DFT results

Ta at the Σ7 (0001) twist grain boundary in hcp Ru, one solute atom per 1.33 nm²; DFT (r2SCAN) (remark: not checked against measurements); E$_{seg}$^FS (substitutional site in bulk Ru → as-cleaved surface site, negative = bound) -0.36 eV